With rSCAN, we obtain for RuCoAl2 in I41/amd (remark: doubtful: it includes the strain energy of another functional's geometry) a formation enthalpy of -0.6 eV/atom.
Calculations on In3AlP2As2 in C2 with PBEsol yield a formation enthalpy of -0.3 eV/atom.
Calculations on GaB4N5 in R3m with LDA (remark: doubtful: it includes the strain energy of another functional's geometry) yield a formation enthalpy of -1.2 eV/atom.
Calculations on WVSi4 in I41/amd with PBE (remark: doubtful: it includes the strain energy of another functional's geometry) yield a formation enthalpy of -0.3 eV/atom.